1. BiMg2SbO6 (R3): r2SCAN strongest Raman line 668 cm-1, strongest Raman line percent of area 21, strongest Raman line efficiency 170 ×10⁻⁹ per cm per sr, total Raman efficiency 790 ×10⁻⁹ per cm per sr, mean electronic permittivity 4.44
2. YAl3N4 (Cm), at 300 K: r2SCAN cubic forces at classical thermal displacements percent of harmonic 13, four phonon percent of heat carrying phonons scattering 2, tunnelling percent of conductivity 0.00
3. BiSb3Te6 (R-3m, No. 166): r2SCAN+rVV10 highest phonon frequency 168 cm-1, mean phonon frequency 86 cm-1, Debye temperature of the mean phonon frequency 165 K, widest phonon gap 0 cm-1, zero point energy 16.0 meV/atom, isochoric specific heat at 298 K 0.183 J/(g K)
4. MgV4O10 (P-1), at 300 K: r2SCAN+U frequency below which heat is carried (50%) 70 cm-1, frequency below which heat is carried (90%) 177 cm-1
5. MgBa2P2 (Ibam, No. 72), holes in the valence band: HSE06 with spin–orbit coupling Seebeck coefficient at 300 K (doping 1e+18 per cm³) 420 μV/K, Seebeck coefficient at 300 K (doping 1e+19 per cm³) 235 μV/K, Seebeck coefficient at 300 K (doping 1e+20 per cm³) 131 μV/K, Seebeck coefficient at 300 K (doping 1e+21 per cm³) 56 μV/K
6. cadmium hexacyanoruthenate(II) (Cd2Ru(CN)6) (P-31m, No. 162), holes in the valence band: r2SCAN with spin–orbit coupling Seebeck coefficient at 600 K (doping 1e+18 per cm³) 742 μV/K, Seebeck coefficient at 600 K (doping 1e+19 per cm³) 544 μV/K, Seebeck coefficient at 600 K (doping 1e+20 per cm³) 349 μV/K, Seebeck coefficient at 600 K (doping 1e+21 per cm³) 173 μV/K
7. Ba6TeSe2S3 (C2/m, No. 12): r2SCAN and r2SCAN+rVV10 electronic permittivity 4.75, ionic permittivity 7.84, refractive index 2.18, birefringence 0.007, reflectance below the gap 0.138, electronic polarisability 56.4 Å³ per formula unit
8. AgBiCu2F8 (I422): r2SCAN volume 13.4 Å³ per atom